formula & space group & theory & remark & alloy formation enthalpy from the C2/m parent compounds Ca$_4$FeNi$_2$C$_5$ and Ca$_4$FeMn$_2$C$_5$ [meV atom⁻¹] \\
\hline
Ca4FeMnNiC5 & Cm & PET-OMat-S (machine-learned potential) & doubtful: the cell and its end members may not have kept one structure & -6.125 \\